Simulation summary

According to r2SCAN meta-GGA, Cs2KRbAu4Se4 (Imm2) has a lattice parameter a of 6.995 angstrom, a cell parameter along the b axis of 13.75 angstrom, a c-axis lattice parameter of 8.616 angstrom, a volumetric mass density of 5.988 g/cm^3, a mean nearest-neighbour distance of 2.795 angstrom and a shortest Se–X distance (X in the first shell) of 2.432 angstrom.
According to r2SCAN meta-GGA, GeSi₅C₂ (Amm2) has a lattice parameter a of 3.442 angstrom, a cell parameter along the b axis of 6.980 angstrom, a c-axis lattice parameter of 10.07 angstrom, a volumetric mass density of 3.255 g/cm^3, a mean nearest-neighbour distance of 2.075 angstrom and a shortest Si–X distance (X in the first shell) of 1.990 angstrom.
According to r2SCAN meta-GGA, MgZnO2 (Pmc21) has a lattice parameter a of 3.265 angstrom, a cell parameter along the b axis of 5.614 angstrom, a c-axis lattice parameter of 5.153 angstrom, a volumetric mass density of 4.279 g/cm^3 and a mean nearest-neighbour distance of 1.965 angstrom.
At the r²SCAN+D3(BJ) level, Sn2S3Te (P-3m1) (+0.5% biaxial strain in the (0001) plane) shows a lattice parameter a of 7.576 angstrom, a c-axis lattice parameter of 6.235 angstrom, a volumetric mass density of 4.943 g/cm^3, a mean nearest-neighbour distance of 2.649 angstrom, a shortest S–X distance (X in the first shell) of 2.606 angstrom and a largest S–ligand distance in the first coordination shell of 2.607 angstrom.
According to HSE06 hybrid DFT, YLi₂RbCl₆ (R-3) has a lattice parameter a of 6.595 angstrom, a c-axis lattice parameter of 23.62 angstrom, a volumetric mass density of 2.245 g/cm^3, a mean nearest-neighbour distance of 2.625 angstrom, a shortest Cl–X distance (X in the first shell) of 2.536 angstrom and a largest Cl–ligand distance in the first coordination shell of 2.693 angstrom.
At the r2SCAN meta-GGA level, TlRh₂CaGe (I4mm) (pressurized to 5 GPa) shows a lattice parameter a of 4.179 angstrom, a c-axis lattice parameter of 10.98 angstrom, a volumetric mass density of 9.054 g/cm^3, a mean nearest-neighbour distance of 2.594 angstrom and a mean distance d_avg of the 4 nearest atoms from the Ge site of 2.374 angstrom.
According to r2SCAN meta-GGA, Cu2B2STe2Se (C2) has a lattice parameter a of 11.21 angstrom, a cell parameter along the b axis of 5.599 angstrom, a c-axis lattice parameter of 5.279 angstrom, a volumetric mass density of 5.807 g/cm^3, a mean nearest-neighbour distance of 2.143 angstrom and a lattice angle β of the conventional cell of 117.3 deg.
According to rVV10, P2S3 (Pmn21) has a lattice parameter a of 10.81 angstrom, a cell parameter along the b axis of 5.182 angstrom, a c-axis lattice parameter of 4.455 angstrom, a volumetric mass density of 2.104 g/cm^3 and a mean nearest-neighbour distance of 2.162 angstrom.